Q: What does r2SCAN give for a (010)-oriented surface of ScZr2Au6 (C2/m) (23.0-Å-thick slab)?
A: The density of states within about 0.2 eV of the Fermi energy is 0.438 states/eV per atom.

Task: estimate the MS-PBEl result for a sheet of Sn2O3.
Answer: E_vac − E_VBM 5.4 eV

Task: estimate the SOGGA11 result for cadmium replacing indium (site 1 of 2) in Zr5AgIn4 (P4/mmm) (substituted fraction x = 1/16) (remark: doubtful: it includes the strain energy of another functional's geometry).
Answer: ΔE_sub 0.4 eV

Q: What does HSE12s give for the (111) surface of Y3Al (Pm-3m) (10.9 Å film)?
A: The calculated energy band gap is 0.0 eV.

Task: estimate the r2SCAN result for Si substituting for Ga (11-fold site) in TiIrGa5 (P4/mmm) (10% Si).
Answer: lattice parameter c 6.375 Å, doped-site bond distance d_avg, averaged over the 11 nearest neighbours 2.761 Å and relative change in volume per atom -0.460 %

Q: What does HSE06 give for a neutral oxygen vacancy (next to 2 Cr and 1 Te) in MnCr2TeO8 (Cmmm) (24-atom simulation cell) (remark: not the ground state)?
A: The density of states within about 0.4 eV of the Fermi energy is 0.002 states/eV per atom, the net magnetic moment of the simulation cell (spin only) is 18 μ_B and the largest atomic spin magnetic moment is 2.832 μ_B.

Q: What does MS1 give for Pd6InSb (P-6m2)?
A: The ΔH_f is -0.5 eV/atom.

Q: What does LDA give for a freestanding sheet of Al2Te5 (C2/m) (number of layers: 1)?
A: The electron affinity χ is 3.9 eV.

Q: What does LDA give for silicon replacing sulfur (3-fold site) in chalcostibite CuSbS2 (substituted fraction x = 1/16) (remark: doubtful: it includes the strain energy of another functional's geometry)?
A: The ΔE_sub is 2.2 eV.

Task: estimate the HSE06 result for neutral interstitial carbon in La2H5 (I41/amd) (28-atom simulation cell).
Answer: density of states within about 0.4 eV of the Fermi energy 0.004 states/eV per atom

Q: What does r2SCAN give for the (11-20) surface of Ag3Cu (P-6m2) (8.4 Å film)?
A: The electron work function is 4.1 eV.

Task: estimate the TM result for IrZnGa4 (I4/mcm).
Answer: density of states within about 0.4 eV of the Fermi energy 0.418 states/eV per atom

Task: estimate the HSE06 result for a slab model of the (110) surface of ordered CoGa0.5Al0.5 (t ≈ 8 Å, outermost Al atoms replaced with In).
Answer: electron work function 4.6 eV

Q: What does r2SCAN give for neutral magnesium on the rhodium site in MgRh3Zn2O8 (R-3m) (28-atom simulation cell)?
A: The density of states within about 0.4 eV of the Fermi energy is 0.564 states/eV per atom.

Q: What does HSE12s give for Fe8Pt6CoPd (P-1)?
A: The total magnetic moment per atom is 2.0 μB per atom.

Q: What does MACE-MPA-0 (machine-learned potential) give for hafnium replacing yttrium (site 2 of 2) in Y3Pd12In (P4/mmm) (substituted fraction x = 1/6)?
A: The ΔE_sub is -0.3 eV.

Q: What does BEEF-vdW give for a (101)-oriented surface of V5W4Ru (P4/mmm) (8.9-Å-thick slab) (remark: doubtful: it includes the strain energy of another functional's geometry)?
A: The γ_surf is 3.5 J/m^2.

Q: What does SG4 give for Mg5Zr3Ta (Imm2)?
A: The volume is 22 Å³ per atom.

Q: What does LDA give for phosphorus replacing oxygen in Ca3BSbO3 (P63/mmc) (substituted fraction x = 1/18)?
A: The calculated largest gap near E_F is 1.870 eV and the calculated ε(lowest unoccupied) − ε(highest occupied) is 0.000 eV.

Task: estimate the r2SCAN result for a neutral Rh-on-Nb antisite in Nb8RhCo2Sb4 (I-42m) (30-atom cell).
Answer: maximum host-atom displacement 0.070 Å

Q: What does PBEsol give for a slab model of the (010) surface of Zr2PtGe (~8 Å thick, indexed on the ordered crystal's axes, outermost Pt replaced by Au)?
A: The electron work function is 3.9 eV.

Q: What does HSE06 give for a neutral oxygen vacancy (site 2 of 4) in Ag3AsO4 (P-1) (32-atom supercell, elemental reference states) (remark: doubtful: it includes the strain energy of another functional's geometry)?
A: The formation energy is 1.7 eV.

Q: What does HSE06 give for Ga substituting for Ta in alpha-Ta2C (P-3m1) (5.56% Ga)?
A: The density of states within about 0.4 eV of the Fermi energy is 0.195 states/eV per atom.

Task: estimate the HSE06 result for neutral indium on the niobium site in InNbO4 (Pnc2) (24-atom supercell, elemental reference states).
Answer: formation energy 8.9 eV